Calculated properties

| formula | case | functional | remark | EB(Rh 3d5/2) (EF = 0, calibrated to one experimental line) [eV] | Rh 3d5/2 core-level shift with respect to the substrate line [eV] |
|---|---|---|---|---|---|
| bare Rh(111) | surface Rh atom (bonded to 9 Rh, and to Cl of the adsorbate; 0.1 Å above the adsorbate-free surface's top heavy atom) beside intact adsorbed ZrCl4, coverage 1.01 per nm² | RPBE ΔSCF on r2SCAN+rVV10 geometries | its lab check passed, but had no case like this | 306.92 | -0.30 |